Calculations on orthorhombic Li6Zn5O8 [Pmm2] with r2SCAN meta-GGA yield a magnetic moment of 0.00 μB per atom.